[PBEsol] BiSb3W2O12 in Cm, No. 8 (remark: doubtful: the cell and its end members may not have kept one structure): energy of mixing ΔE_mix (reference states: Bi2WO6 and Sb2WO6, both in space group C2/m) = 6.573 meV atom⁻¹